DFT results

formula	case	method	remark	result
isolated neutral Nb–Ta diatomic system	lowest state found, referenced to the free atoms	scalar-relativistic LDA	not checked against measurements	pair potential V(r) at r = 0.8 Å 588.9 eV; pair potential V(r) at r = 0.9 Å 348.4 eV; pair potential V(r) at r = 1 Å 206.8 eV
an isolated pair of neutral Ca and Sr atoms	lowest electronic state found, relative to the separate atoms	scalar-relativistic MP2	not checked against measurements	pair potential V(r) at r = 4 Å -0.034 eV
isolated neutral Al–Mo diatomic system	lowest state found, referenced to the free atoms	scalar-relativistic MP2	not checked against measurements; less sure, as one determinant describes the pair poorly	pair potential V(r) at r = 0.9 Å 156.8 eV
an isolated pair of neutral Ni and La atoms	lowest electronic state found, relative to the separate atoms	scalar-relativistic CCSD(T)	not checked against measurements	pair potential V(r) at r = 2 Å -2.150 eV
an isolated pair of neutral Cs and Hg atoms	lowest electronic state found, relative to the separate atoms	scalar-relativistic LDA	not checked against measurements	pair potential V(r) at r = 2.6 Å 1.246 eV; pair potential V(r) at r = 2.8 Å 0.584 eV; pair potential V(r) at r = 3 Å 0.188 eV; pair potential V(r) at r = 3.25 Å -0.067 eV; pair potential V(r) at r = 3.5 Å -0.175 eV; pair potential V(r) at r = 3.75 Å -0.208 eV
isolated neutral Cr–Sr diatomic system	lowest state found, referenced to the free atoms	scalar-relativistic CCSD(T)	not checked against measurements; less sure, as one determinant describes the pair poorly	pair potential V(r) at r = 1.5 Å 14.75 eV; pair potential V(r) at r = 1.8 Å 5.345 eV
isolated neutral Ne–Nb diatomic system	lowest state found, referenced to the free atoms	scalar-relativistic ωB97M-V	not checked against measurements	pair potential V(r) at r = 0.5 Å 843.4 eV; pair potential V(r) at r = 0.6 Å 471.9 eV; pair potential V(r) at r = 0.7 Å 268.3 eV; pair potential V(r) at r = 0.8 Å 160.4 eV; pair potential V(r) at r = 0.9 Å 101.3 eV; pair potential V(r) at r = 1 Å 66.39 eV
an isolated pair of neutral H and Si atoms	lowest electronic state found, relative to the separate atoms	scalar-relativistic LDA	not checked against measurements	pair potential V(r) at r = 0.6 Å 34.28 eV; pair potential V(r) at r = 0.7 Å 20.24 eV; pair potential V(r) at r = 0.8 Å 11.16 eV; pair potential V(r) at r = 0.9 Å 5.331 eV; pair potential V(r) at r = 1 Å 1.633 eV; pair potential V(r) at r = 1.1 Å -0.679 eV
isolated neutral Ni–Te diatomic system	lowest state found, referenced to the free atoms	scalar-relativistic PBE0	not checked against measurements	pair potential V(r) at r = 0.3 Å 8977.7 eV; pair potential V(r) at r = 0.35 Å 6035.7 eV; pair potential V(r) at r = 0.4 Å 4228.9 eV; pair potential V(r) at r = 0.45 Å 3024.9 eV; pair potential V(r) at r = 0.5 Å 2154.3 eV; pair potential V(r) at r = 0.6 Å 1153.8 eV
isolated neutral V–Y diatomic system	lowest state found, referenced to the free atoms	scalar-relativistic Hartree-Fock	not checked against measurements	pair potential V(r) at r = 2 Å 3.328 eV; pair potential V(r) at r = 2.2 Å 1.902 eV
isolated neutral O–Ne diatomic system	lowest state found, referenced to the free atoms	scalar-relativistic PBE0	not checked against measurements	pair potential V(r) at r = 0.7 Å 65.17 eV; pair potential V(r) at r = 0.8 Å 37.32 eV; pair potential V(r) at r = 0.9 Å 22.22 eV; pair potential V(r) at r = 1 Å 13.87 eV; pair potential V(r) at r = 1.1 Å 9.130 eV; pair potential V(r) at r = 1.2 Å 6.369 eV
an isolated pair of neutral K and Ti atoms	lowest electronic state found, relative to the separate atoms	scalar-relativistic MP2	not checked against measurements	pair potential V(r) at r = 1.3 Å 26.97 eV; pair potential V(r) at r = 1.4 Å 18.70 eV; pair potential V(r) at r = 1.5 Å 13.04 eV; pair potential V(r) at r = 1.6 Å 9.083 eV; pair potential V(r) at r = 1.8 Å 4.555 eV
isolated neutral Ir–Pt diatomic system	lowest state found, referenced to the free atoms	scalar-relativistic ωB97M-V	not checked against measurements; lacks spin-orbit coupling, which matters here	pair potential V(r) at r = 1.8 Å 3.224 eV; pair potential V(r) at r = 2 Å -1.241 eV; pair potential V(r) at r = 2.2 Å -2.516 eV
an isolated pair of neutral As and Os atoms	lowest electronic state found, relative to the separate atoms	scalar-relativistic LDA	not checked against measurements	pair potential V(r) at r = 0.8 Å 499.7 eV; pair potential V(r) at r = 0.9 Å 304.0 eV
isolated neutral Li–Cd diatomic system	lowest state found, referenced to the free atoms	scalar-relativistic CCSD(T)	not checked against measurements	pair potential V(r) at r = 0.1 Å 9664.7 eV; pair potential V(r) at r = 0.125 Å 6658.6 eV; pair potential V(r) at r = 0.15 Å 4836.9 eV; pair potential V(r) at r = 0.2 Å 2866.4 eV; pair potential V(r) at r = 0.25 Å 1854.7 eV; pair potential V(r) at r = 0.3 Å 1239.6 eV
isolated neutral Ne–Br diatomic system	lowest state found, referenced to the free atoms	scalar-relativistic r²SCAN	not checked against measurements	pair potential V(r) at r = 0.15 Å 11565.0 eV; pair potential V(r) at r = 0.2 Å 6734.6 eV; pair potential V(r) at r = 0.25 Å 4284.6 eV; pair potential V(r) at r = 0.3 Å 2815.3 eV; pair potential V(r) at r = 0.35 Å 1913.9 eV; pair potential V(r) at r = 0.4 Å 1343.4 eV
free pair of neutral sulfur atoms	lowest state found, referenced to the free atoms	scalar-relativistic MP2	not checked against measurements	pair potential V(r) at r = 1.6 Å -2.308 eV; pair potential V(r) at r = 1.8 Å -4.325 eV
isolated neutral In–Sn diatomic system	lowest state found, referenced to the free atoms	scalar-relativistic PBE0	not checked against measurements	pair potential V(r) at r = 2.4 Å -1.274 eV
isolated neutral Ti–Ge diatomic system	lowest state found, referenced to the free atoms	scalar-relativistic CCSD(T)	not checked against measurements; less sure, as one determinant describes the pair poorly	pair potential V(r) at r = 1.3 Å 27.17 eV; pair potential V(r) at r = 1.4 Å 17.44 eV
an isolated pair of neutral Cd and Sb atoms	lowest electronic state found, relative to the separate atoms	scalar-relativistic PBE0	not checked against measurements	pair potential V(r) at r = 0.8 Å 688.9 eV; pair potential V(r) at r = 0.9 Å 438.8 eV; pair potential V(r) at r = 1 Å 283.1 eV; pair potential V(r) at r = 1.1 Å 182.1 eV; pair potential V(r) at r = 1.2 Å 117.2 eV; pair potential V(r) at r = 1.3 Å 75.86 eV
an isolated pair of neutral B and Ni atoms	lowest electronic state found, relative to the separate atoms	scalar-relativistic ωB97M-V	not checked against measurements	pair potential V(r) at r = 0.35 Å 790.1 eV; pair potential V(r) at r = 0.4 Å 565.1 eV; pair potential V(r) at r = 0.45 Å 412.7 eV; pair potential V(r) at r = 0.5 Å 302.8 eV; pair potential V(r) at r = 0.6 Å 162.7 eV; pair potential V(r) at r = 0.7 Å 86.97 eV
isolated neutral Br–Sb diatomic system	lowest state found, referenced to the free atoms	scalar-relativistic Hartree-Fock	not checked against measurements	pair potential V(r) at r = 2.2 Å -0.572 eV; pair potential V(r) at r = 2.4 Å -1.357 eV
isolated neutral Sb–W diatomic system	lowest state found, referenced to the free atoms	scalar-relativistic CCSD(T)	not checked against measurements; lacks spin-orbit coupling, which matters here	pair potential V(r) at r = 1.1 Å 189.5 eV; pair potential V(r) at r = 1.2 Å 124.7 eV; pair potential V(r) at r = 1.3 Å 82.38 eV; pair potential V(r) at r = 1.4 Å 54.51 eV; pair potential V(r) at r = 1.5 Å 35.82 eV; pair potential V(r) at r = 1.6 Å 22.73 eV
isolated neutral Zr–La diatomic system	lowest state found, referenced to the free atoms	scalar-relativistic CCSD(T)	not checked against measurements	pair potential V(r) at r = 0.8 Å 635.0 eV; pair potential V(r) at r = 0.9 Å 406.4 eV; pair potential V(r) at r = 1 Å 268.7 eV; pair potential V(r) at r = 1.1 Å 179.2 eV; pair potential V(r) at r = 1.2 Å 119.7 eV; pair potential V(r) at r = 1.3 Å 80.07 eV